Simulation summary

formula & symmetry & method & result \\
\hline
Pt3Zn3Sn2 & P-6m2 & PET-OMat-S (machine-learned potential) & volume 17.3 Å³ per atom \\
PbZnTe2 & I4/mcm & DFT (PBEsol) & density of states within about 0.2 eV of the Fermi level 0.502 states/eV per atom \\